DFT results

Calculations on Si7C (space group P-43m) with PBEsol yield a bulk modulus B0 of 110 GPa.